Simulation summary

Q: What does DD-PBE0 on HSE06 geometries give for oxygen-site fluorine paired with aluminum-site magnesium (F_O–Mg_Al) in theta-alumina (charge -1, spin 1/2, on the O site with 3 Al at a mean 1.83 Å and the Al site with 6 O at a mean 1.93 Å, about C1 symmetry, nucleus: Al with 3 O at 1.77 to 1.80 Å and 1 F at 1.89 Å, with the most spin) (remark: this charge is never the stable one)?
A: The quadrupole coupling constant CQ(²⁷Al) is 10.5 MHz and the N↑ − N↓ in the atom's Voronoi cell is 0.320 electrons.

Task: estimate the DD-PBE0 on HSE06 geometries result for aluminum-site scandium paired with an aluminum-site vacancy (Sc_Al–V_Al) in wurtzite aluminum nitride (P63mc) (charge 0, spin 3/2, about Cs symmetry, nucleus: Al with 4 N at 1.86 to 1.89 Å, 3.8 Å from the atom with the most spin, mean of 2 alike).
Answer: quadrupole coupling constant CQ(²⁷Al) -3.12 MHz and N↑ − N↓ in the atom's Voronoi cell -0.001 electrons